Calculated properties

Compound & Symmetry & System & Method & E$_{vac}$ − E$_{VBM}$ [eV] & lab value \\
\hline
stishovite (SiO2) & P42/mnm & (110) surface, 5.9 Å film & HSE06@PBE & 9.46 & SiO2 (amorphous): ionisation energy 9.4 eV \\